- Ca10Si3O12(SO4)3F2 (#6): HSE06 computed smallest valence-to-conduction band separation at the same k-point 6.49 eV
- LaCu2O4 (#15): r2SCAN+U computed band-gap energy 0.4 eV
- Pt5SiSb (#123): r2SCAN+rVV10 magnetic moment per atom 0.0 μ_B/atom
- CuB4O7 (Cmcm): r2SCAN+U crystallographic density D_x 4.07 g cm⁻³, formation energy ΔE_cp relative to the most competing phases 22 meV per atom
- Pr5Fe2B6 (#166): r²SCAN shear modulus G 54 GPa, Young's modulus 127 GPa
- HgGa2O4 (#227): r²SCAN atomic volume 12 A^3/atom
- monoclinic Cr5Te8(31-2) surface (#12): r²SCAN specific surface energy 0.4 J/m²
- Al2SiO5 (#58): HSE06 computed smallest valence-to-conduction band separation at the same k-point 6.83 eV [expt.: band gap 9.2 eV (andalusite, 300 K, normal-incidence specular reflectance)]
- FeSiB (#63): r²SCAN computed band-gap energy 0.0 eV
- Ta2Cr3B4 (#12): r²SCAN shear modulus G 193 GPa, Young's modulus 459 GPa
- Mg8V5O16 (#1): r²SCAN magnetic moment per atom 0.0 μ_B/atom
- TlUO3 (#221): r²SCAN computed band-gap energy 1.5 eV
- Sr3Al2O6 (#14): r²SCAN shear modulus G 50 GPa, Young's modulus 123 GPa
- Sr2GaN (#63): r²SCAN crystallographic density D_x 4.39 g cm⁻³, formation energy ΔE_cp relative to the most competing phases 140 meV per atom, crystal binding energy relative to isolated atoms 3.35 eV atom⁻¹, N(E_F) 0.40 per eV per atom
- Li4ZrNbTe2O12(1-10) surface (#1): r²SCAN (remark: perhaps lowered by a distortion) specific surface energy 0.7 J/m²
- MnNbOF5·4H2O (#4): r2SCAN+rVV10 maximum atomic magnetic moment μ_max 4.16 Bohr magnetons, saturation magnetic polarisation J_s 0.00 T, energetic preference for ferromagnetism over the lowest-lying alternative ordering -2 meV per magnetic atom
- VTe5 (#63): r²SCAN magnetic moment per atom 0.0 μ_B/atom
- Ba3RuO6 (P21/c): r²SCAN largest transfer integral within the frontier d-band manifold 0.068 eV, energy spread of the frontier d-orbital levels 0.08 eV, bandwidth W of the frontier d states 0.78 eV, dimensionality of the strong-hopping network 3
- Hf3SiO8(110) surface (#215): r²SCAN specific surface energy 2.0 J/m²
- TiVO4 (#13), start: HSE06: G0W0@HSE06 G₀W₀(HSE06) fundamental gap 1.75 eV, smallest same-spin direct gap from G0W0 on top of HSE06 2.00 eV, exchange splitting of the conduction band minimum from G0W0 on top of HSE06 0.62 eV, exchange splitting of the valence band maximum from G0W0 on top of HSE06 1.64 eV
- Mg2SnGeP4 (#82), light: 520, lifetime: 1, gap: HSE06, bands: semilocal, shift: -0.21: a photovoltaic cell's simulation (drift-diffusion from r2SCAN and HSE06, with an input set by hand) (remark: with an input set by hand) power conversion efficiency under 520 nm laser illumination 52.5 %, open-circuit photovoltage under laser excitation at 520 nm 1.52 V, J_sc/P_in (520 nm laser) 411 mA/W, FF under 520 nm laser irradiation 84 %
- KCu2Sb2 (#12): r²SCAN atomic volume 23 A^3/atom
- Ba2Sr2As2O (#139): r²SCAN shear modulus G 31 GPa, Young's modulus 76 GPa
- Sr4Ru2O9 (#150): r2SCAN+DMFT at 600 K, paramagnetic maximum instantaneous local moment along a single axis (DMFT) 2.60 Bohr magnetons, largest long-lived local moment of the paramagnet along a single axis from dynamical mean-field theory 2.26 Bohr magnetons